SnIn3O6 (space group R3) by r2SCAN meta-GGA -> bulk modulus 161 GPa
double perovskite TaHoEu2O6 by r2SCAN meta-GGA (remark: 4f moments left out) -> total magnetic moment per atom 0.00 μ_B/atom